DFT results

Within EAM (force field), the Fe-Co-Pt-Ni compound Fe$_{5}$CoPtNi$_{5}$ (space group Cm) is found to have a B$_{0}$ of 156 GPa.
ScAsSe (space group Pnma) was studied in PBEsol, where its E$_{form}$ equals -1.28 eV per atom.
Within TM, the (100) surface of CoPdP (space group P4/nmm) (5.3 Å film) is found to have an E$_{vac}$ − E$_{F}$ of 4.85 eV.
Within r2SCAN, a (110) slab of Sr-Ca-Au-Ag compound SrCaAuAg (space group F$\bar{4}$3m) (7.9 Å thin film) is found to have an E$_{vac}$ − E$_{F}$ of 2.68 eV.
Within PBEsol, Br substituting for As in NiAs-type AlAs (1 in 24) is found to have a lattice parameter a of 3.741 Å, a cell parameter along the c axis of 6.000 Å, an average nearest-neighbor distance at the 6-coordinate dopant site of 2.799 Å and a relative variation of the volume per atom of 1.027 %.
Al4HfZr2C6 (space group R3m) was studied in r2SCAN, where its lattice parameter a equals 3.331 Å and its cell parameter along the c axis equals 49.09 Å.
The (100) surface of Ge2Si3 (space group C2/c) (8.7 Å film, hydrogen-capped) was studied in PBEsol, where its calculated E$_{g}$ (direct) equals 1.770 eV.
A platinum dopant on a ruthenium site (PtRu) in MgRuFeP$_{2}$ (magnesium ruthenium iron phosphide) (space group I$\bar{4}$m2) (1 of 5 replaced) was studied in HSE06, where its D(E) averaged from about 0.4 eV below to about 0.4 eV above E$_{F}$ equals 0.258 states/eV per atom.